platinum (I4/mmm) by MS-B86bl → average DOS within approximately ±0.2 eV of the Fermi level 1.032 states/eV per atom, avg. Fermi velocity v$_{F}$ 7.083 10⁵ m/s
GaAlSb2 (R3m) by GGA-PBEsol → mean atomic volume 28.9 Å^3/atom